{"compound": "RhNb₂", "space_group": "I4/mcm, tetragonal", "method": "BEEF-vdW", "theoretical band gap [eV]": 0.0}
{"compound": "ordered Sr₀.₅Ca₀.₅ZrN₂", "space_group": "P4mm, tetragonal", "system": "in the SrCaTi₂N₄ lattice", "method": "r2SCAN meta-GGA", "lowest optical phonon at the zone centre (negative if imaginary) [cm⁻¹]": 27.64}
{"compound": "SnPb₅Se₃Te₃", "space_group": "P3m1, trigonal", "method": "r2SCAN meta-GGA", "lowest optical phonon at the zone centre (negative if imaginary) [cm⁻¹]": -39.75}
{"compound": "CrCu₂S₄", "space_group": "I-42m, tetragonal", "method": "rVV10", "volume [Å³/atom]": 20}
{"compound": "ordered CuIn₀.₅Ga₀.₅TeSe", "space_group": "Fmm2, orthorhombic", "method": "r2SCAN meta-GGA", "density [g/cm³]": 5.809, "mean distance to the nearest neighbour [Å]": 2.501, "lattice constant a [Å]": 8.341, "lattice constant b [Å]": 8.448, "lattice constant c [Å]": 11.76, "mean distance from the Te site to its 4 nearest neighbours [Å]": 2.632}
{"compound": "Sn₃AlTa₂", "space_group": "Fmm2, orthorhombic", "method": "vdW-DF-cx", "remark": "doubtful: it includes the strain energy of another functional's geometry", "energy of mixing from TaSn2 and TaAl2 in the I4/mcm structure [meV/atom]": 48.13}
{"compound": "Zn₅Mg₂Te₇", "space_group": "R3m, rhombohedral", "method": "r2SCAN meta-GGA", "lowest optical phonon at the zone centre (negative if imaginary) [cm⁻¹]": 20.90, "mean lattice thermal conductivity at 300 K [W/(m K)]": 9.554, "lattice thermal conductivity across the c axis at 300 K [W/(m K)]": 10.47, "mean lattice thermal conductivity at 300 K with a single isotope of each element [W/(m K)]": 9.888}
{"compound": "As₅P₃", "space_group": "P3m1, trigonal", "system": "+3% axial strain in the [11-20] direction", "method": "r²SCAN+rVV10", "density of states within about 0.2 eV of the Fermi level [states/eV per atom]": 0.132}
{"compound": "Ag₂ScSi₂", "space_group": "I4/mmm, tetragonal", "system": "in the EuAg₂Si₂ lattice", "method": "PET-OMat-S (machine-learned potential)", "remark": "without LO-TO splitting", "top optical phonon [cm-1]": 456}
{"compound": "VNbMgO₂F₈", "space_group": "Cm, monoclinic", "method": "HSE06+D3(BJ)", "remark": "without LO-TO splitting", "top optical phonon [cm-1]": 1178}
{"compound": "Ga₆ScMg", "space_group": "P4/mmm, tetragonal", "method": "GGA-PBEsol", "remark": "without LO-TO splitting", "top optical phonon [cm-1]": 243}
{"compound": "Ni₃W", "space_group": "Pm-3m, cubic", "method": "r2SCAN meta-GGA", "lattice constant a [Å]": 3.612, "density [g/cm³]": 12.69, "mean distance to the nearest neighbour [Å]": 2.554}